| compound | system | functional | remark | Mo 3d5/2 core-level binding energy relative to E_F (calibrated against one experimental peak) [eV] | Mo 3d5/2 binding energy shift relative to the substrate peak [eV] |
|---|---|---|---|---|---|
| adsorbate-free Mo(110) | surface Mo atom (bonded to 10 Mo, and to 2 C of the adsorbate; 0.1 Å above the adsorbate-free surface's top heavy atom; one of 3 alike) beside intact adsorbed NiCp2, coverage 0.89 per nm² | PBEsol ΔSCF on r²SCAN+rVV10 geometries | its lab check passed, but had no case like this; partly dissociated, with a bond stretched by over 18%; at best metastable, as a reacted form is lower | 227.77 | -0.13 |